Simulation summary

| Compound | Symmetry | Functional | Result |
|---|---|---|---|
| Sr4Mg2Bi3P | No. 8 | DFT-r2SCAN | mean distance from Bi to its 2 nearest neighbours 2.986 Å; mean distance from P to its 2 nearest neighbours 2.673 Å |
| Ba2ZnAsBi | P21/m | DFT-HSE06 | mean distance from Bi to its 2 nearest neighbours 2.796 Å |